Simulation summary

We ran AM05 on the (10-10) face of trigonal Ti2CN [No. 164] (film thickness 7.8 Å) (remark: doubtful: it includes the strain energy of another functional's geometry) and found that its surface energy σ is 2.71 J/m².
When the (110) surface of B11 TiAg [P4/nmm] (8.1 Å film) is calculated with PBE (remark: doubtful: it includes the strain energy of another functional's geometry), the surface energy σ is 1.58 J/m².
When the (10-10) face of rhombohedral MgZnO2 [No. 166] (film thickness 3.5 Å) is calculated with PBEsol, the surface energy σ is 1.59 J/m².
We ran LDA on the (11-20) face of rhombohedral Mg3ZnO4 [No. 166] (film thickness 7.5 Å) (remark: doubtful: it includes the strain energy of another functional's geometry) and found that its surface energy σ is 2.37 J/m².
We ran vdW-DF-cx on the (100) face of tetragonal TiVO4 [No. 113] (film thickness 9.1 Å) (remark: doubtful: it includes the strain energy of another functional's geometry) and found that its surface energy σ is 1.03 J/m².
We ran LDA on the (11-20) face of rhombohedral Al3BAs4 [No. 160] (film thickness 3.8 Å) and found that its surface energy σ is 0.62 J/m².
When the (11-20) surface of wurtzite InN [P63mc] (9.0 Å film) is calculated with optB86b-vdW (remark: doubtful: it includes the strain energy of another functional's geometry), the surface energy σ is 1.53 J/m².
When the (11-20) face of rhombohedral Hg2Zn3S5 [No. 160] (film thickness 5.9 Å) is calculated with PBEsol, the surface energy σ is 0.35 J/m².
We ran PET-OMat-S (machine-learned potential) on the (11-20) face of rhombohedral MgHgS2 [No. 160] (film thickness 4.1 Å) and found that its surface energy σ is 0.23 J/m².
We ran PBE+D4 on the (001) face of aurostibite (AuSb2) (film thickness 6.7 Å) (remark: doubtful: it includes the strain energy of another functional's geometry) and found that its surface energy σ is 0.77 J/m².
When the (010) face of monoclinic CoNi3Si2 [No. 11] (film thickness 5.5 Å) is calculated with PBEsol, the surface energy σ is 2.49 J/m².
We ran PBEsol on the (110) face of chalcopyrite CuAlS2 [No. 122] (film thickness 7.5 Å) (remark: doubtful: it includes the strain energy of another functional's geometry) and found that its surface energy σ is 0.61 J/m².
When the (110) face of tetragonal Co2FeAl [No. 123] (film thickness 6.1 Å) is calculated with PBE, the surface energy σ is 2.17 J/m².
We ran MACE-MPA-0 (machine-learned potential) on the (11-20) face of hexagonal NiMoP2 [No. 194] (film thickness 6.6 Å) and found that its surface energy σ is 1.67 J/m².
We ran PBE on the (010) face of orthorhombic WMoGe2Si2 [No. 38] (film thickness 7.0 Å) and found that its surface energy σ is 1.89 J/m².
We ran PBEsol on the (11-20) surface of Ba2PCl [R-3m] (6.9 Å film) and found that its surface energy σ is 0.68 J/m².
We ran LDA on the (10-10) face of trigonal Hf2CN [No. 164] (film thickness 8.2 Å) (remark: doubtful: it includes the strain energy of another functional's geometry) and found that its surface energy σ is 3.09 J/m².
We ran MACE-MPA-0 (machine-learned potential) on the (0001) face of hcp Ag (film thickness 16.4 Å) and found that its surface energy σ is 0.70 J/m². Experimentally, Ag (Fm-3m) has a mean surface energy of 1.12 J/m² (at the melting point).
We ran PBEsol on the (100) face of monoclinic WMoIn2As2 [No. 12] (film thickness 14.0 Å) and found that its surface energy σ is 0.77 J/m².
We ran MS2 on the (100) face of orthorhombic ScNbSi2 [No. 31] (film thickness 5.5 Å) (remark: doubtful: it includes the strain energy of another functional's geometry) and found that its surface energy σ is 1.85 J/m².
When the (100) face of monoclinic Li3Mo2AlO6 [No. 12] (film thickness 4.5 Å) is calculated with PET-OMat-S (machine-learned potential), the surface energy σ is 1.50 J/m².
When the (111) face of cubic Cs2HfCl6 [No. 225] (film thickness 11.9 Å) is calculated with r2SCAN (remark: doubtful: it includes the strain energy of another functional's geometry), the surface energy σ is 0.07 J/m².
When the (110) face of tetragonal TiNi2AuZn2 [No. 99] (film thickness 8.4 Å) is calculated with r²SCAN+rVV10 (remark: doubtful: it includes the strain energy of another functional's geometry), the surface energy σ is 1.78 J/m².
We ran PET-OMAD-S (machine-learned potential) on the (100) face of tetragonal BaClBr [No. 129] (film thickness 12.3 Å) and found that its surface energy σ is 0.24 J/m².
When the (0001) face of rhombohedral Li3Al2 [No. 166] (film thickness 4.7 Å) is calculated with PET-OMat-S (machine-learned potential), the surface energy σ is 0.67 J/m².
We ran r2SCAN on the (11-20) face of rhombohedral GaAlSb2 [No. 160] (film thickness 11.0 Å) (remark: doubtful: it includes the strain energy of another functional's geometry) and found that its surface energy σ is 0.61 J/m².
We ran optB88-vdW on the (110) face of orthorhombic TiSiGe [No. 22] (film thickness 4.2 Å) (remark: doubtful: it includes the strain energy of another functional's geometry) and found that its surface energy σ is 1.67 J/m².
We ran bond-order (force field) on the (110) face of zinc-blende CdSe [No. 216] (film thickness 8.8 Å) and found that its surface energy σ is 0.75 J/m².
We ran PBEsol on the (11-20) face of rhombohedral Ag2Cu2Al [No. 160] (film thickness 7.0 Å) and found that its surface energy σ is 1.20 J/m².
When the (001) surface of α-cristobalite GeO2 [P41212] (11.0 Å film) is calculated with SevenNet-0 (machine-learned potential), the surface energy σ is 1.35 J/m².
We ran SevenNet-0 (machine-learned potential) on the (100) face of monoclinic PdNi4 [No. 12] (film thickness 3.6 Å) and found that its surface energy σ is 1.74 J/m².
When the (001) face of NaCl-type LuBi (film thickness 15.3 Å) is calculated with optB86b-vdW (remark: doubtful: it includes the strain energy of another functional's geometry), the surface energy σ is 0.67 J/m².